Calculated properties

| compound | symmetry | case | functional | PBE0 gap (20% EXX) [eV] |
|---|---|---|---|---|
| SrCa2Mg6N6 | P-31m | share: 20 | PBE0 with 20% exact exchange | 3.41 |